{"compound": "Si3N4", "space_group": "P63/m", "system": "cleavage through a sheet of interstitial H in the (10-10) plane, β-Si3N4-type structure, 4.53 H per nm² or 1 per primitive cell of the plane, neutral cell, cut between atomic planes 1.24 Å apart, with Si outermost on both sides, with H on the relaxed surface after cleaving", "method": "r²SCAN", "partial charge on hydrogen from Bader analysis [e]": 0.44, "d_min(H-N) [Å]": 1.01, "height h_H above the highest host surface atom [Å]": 0.39, "μ(H) [μ_B]": 0.00}